Calculated properties

compound, space group, method, result
NaInNpS4, Imma, r2SCAN+rVV10, S 3p PDOS per atom integrated over occupied states 4.6; band center ε_3p − E_VBM of occupied S states -1.92 eV
Ca2Ag4ZnGa3, P-4m2, DFT-r2SCAN, Ag 4d PDOS per atom integrated over occupied states 9.8; barycentre of the filled part of the Ag 4d band referenced to the Fermi energy -5.32 eV; Zn 3d PDOS per atom integrated over occupied states 10; barycentre of the filled part of the Zn 3d band referenced to the Fermi energy -7.52 eV; Ga 4s PDOS per atom integrated over occupied states 1.5; barycentre of the filled part of the Ga 4s band referenced to the Fermi energy -6.35 eV
CaNi2GeAs, I4mm, DFT-r2SCAN, As 4s PDOS per atom integrated over occupied states 1.7; barycentre of the filled part of the As 4s band referenced to the Fermi energy -12.00 eV; As 4p PDOS per atom integrated over occupied states 4.0; barycentre of the filled part of the As 4p band referenced to the Fermi energy -4.20 eV
CaCuZnGa2, I-4m2, DFT-r2SCAN, Ga 4p PDOS per atom integrated over occupied states 3.0; barycentre of the filled part of the Ga 4p band referenced to the Fermi energy -2.57 eV